r²SCAN gives FeSi4P4 (space group P1) a net magnetization of 0.0 μB per atom.
r2SCAN+rVV10 predicts that ordered CuInSe0.5S1.5 (space group C2) has a net magnetization of 0.0 μB per atom.
PBE0 predicts that B2 AgF has a net magnetization of 0.0 μB per atom.
r²SCAN gives IrTl2F6 (space group P-3m1) a net magnetization of 0.0 μB per atom.
r2SCANh predicts that ordered Zr0.75Ti0.25GeO3 (space group Pm) has a net magnetization of 0.0 μB per atom.
r2SCAN+rVV10 predicts that Zr2PtSi2 (space group Immm) has a net magnetization of 0.0 μB per atom.
r²SCAN predicts that Ti7Sn3H2 (space group Cmmm) (remark: the magnetic order is undecided) has a net magnetization of 0.0 μB per atom.
r²SCAN predicts that Ta2La3N6 (space group I4/mmm) has a net magnetization of 0.0 μB per atom.
r²SCAN gives AlKSi3O8 (space group P-1) a net magnetization of 0.0 μB per atom.
r²SCAN predicts that Cd4Au3K (space group P4/mmm) has a net magnetization of 0.0 μB per atom.
GGA-PBEsol predicts that AlZnNa (space group Pnma) has a net magnetization of 0.0 μB per atom.
r²SCAN gives GaNi14Si (space group P4/mmm) a net magnetization of 0.5 μB per atom.
r2SCANh predicts that Zn3Mo2O9 (space group P21/m) has a net magnetization of 0.0 μB per atom.
r²SCAN predicts that Hf8C3N2 (space group R-3m) has a net magnetization of 0.0 μB per atom.
r2SCAN+rVV10 gives Sn4TiO10 (space group P-42_1m) a net magnetization of 0.0 μB per atom.
r2SCAN+rVV10 predicts that Au2Ca (space group Imma) has a net magnetization of 0.0 μB per atom.